* Ag(111) on BeO(10−10) (wurtzite structure): r²SCAN+rVV10 with HSE06 band edges electron barrier 4.98 eV